Q: What does B3LYP-D4/C-PCM give for the third transition state in the aqueous oxidation of the Al-P bond of Al(OH)2(H2O)-PH2 (a cluster model of AlP) by H2O2 (3 further explicit waters, etchant at 1 mol/L, multistep oxidation; at this point: 2 H transfers)?
A: The Al-P distance (bond to the leaving group) is 2.829 Å and the magnitude of the imaginary frequency is 1111 cm-1.